triclinic Pd4Se4Te3S (P1) / PBE (remark: doubtful: the cell and its end members may not have kept one structure) / enthalpy of mixing ΔH_mix from the Pca21 end members PdSeS and PdSeTe 28.82 meV atom⁻¹